Simulation summary

Formula; System; Theory; Remark; Intrinsic coercive field from the path's steepest slope (forward) [MV/cm]; Intrinsic coercive field from the path's steepest slope (backward) [MV/cm]
wurtzite AlN doped with 33.3% Er on the cation sites; zero stress, single Al₃₂Er₁₆N₄₈ SQS, homogeneous polarization switching via the nonpolar h-BN-like phase; r2SCAN; "the same calculation in r2SCAN+rVV10 missed its lab check; real films switch at far lower fields"; 23.9; 24.9
polar Pca2₁ phase of Hf₀.₅Zr₀.₅O₂ with 6.25 cat.% Ga and compensating vacancies on 1.56% of O sites; (111) film with εxx = εyy = +1% in the film plane, one Hf₁₅Zr₁₅Ga₂O₆₃ SQS supercell, homogeneous reversal via space group Pbcm, O atoms traversing the cation planes; LDA; "the same calculation in r2SCAN+rVV10 missed its lab check; real films switch at far lower fields"; 16.6; 17.6